First-principles data

r²SCAN gives FeSn2 intermetallic (Fmmm) a net moment of 0.00 μB per atom.
BEEF-vdW gives Ga3In3NSb5 (Pmm2) a density of states within about 0.4 eV of the Fermi level of 0.458 states/eV per atom.
MS1 gives BaSn2O3 (C2/c) (at 2 GPa) a calculated band gap of 1.19 eV.
HSE06@PBE predicts that In6GaAlN8 (P3m1) (-1.2% biaxial strain in the (0001) plane) has a calculated smallest direct gap of 1.295 eV.
MACE-MPA-0 (machine-learned potential) gives Ir2PtNi intermetallic (P4/mmm) a volume of 14.0 Å³ per atom.
GGA-PBEsol predicts that Nb2Rh2AlSb (niobium rhodium aluminum antimonide) (I-42d) has an elastic constant C33 of 256.5 GPa, an elastic constant C44 of 78.43 GPa, a Poisson's ratio (Hill average) of 0.318, a longitudinal speed of sound in a polycrystal of 5.765 km/s, a transverse speed of sound in a polycrystal of 2.979 km/s and an elastic Debye temperature of 376.4 K.
GGA-PBEsol gives In2MgSe3SiTe (Cm) a volume of 26.1 Å³ per atom.
HSE gives CsRbOsO4 (cesium rubidium osmium oxide) (C2) an energy relative to the I-4 order with 100% unlike pairs of -0.282 meV/atom.
PBEsol+D3 gives SrAl2P2 (strontium aluminum phosphide) (P6_3/mmc) a bulk modulus of 69 GPa.
GGA-PBEsol predicts that In4Al3P4As3 (R3m) has a volume of 24.3 Å³ per atom.
HSE predicts that GaBr2 (gallium bromide) (C2/m) (at 3 GPa) has a calculated smallest direct gap of 3.452 eV, a hole mass (harmonic mean over directions) of 0.770 m_e and a median energy of the optical transitions of 7.756 eV.
r²SCAN gives NbW2MoS8 (niobium tungsten molybdenum sulfide) (P3m1) (+2.4% uniaxial strain along [1-100], other dimensions held) a density of states within about 0.4 eV of the Fermi level of 0.196 states/eV per atom.